| compound | system | functional | remark | C_Q (e²qQ/h) of ¹⁷O [MHz] | quadrupolar asymmetry |
|---|---|---|---|---|---|
| amorphous InGaZnO$_{4}$ with a low mass density of 5.24 g cm⁻³ | O atom (bonded to 2 In and 1 Ga; 3.70 Å from the defect) at interstitial H (charge +1; as a hydroxyl; nearest metals Ga at 2.4 Å, Zn at 2.4 Å, In at 3.1 Å, Ga at 3.3 Å and Ga at 3.3 Å) | DFT (r2SCAN) | such values missed their lab check; a learned potential made the glass | 4.94 | 0.29 |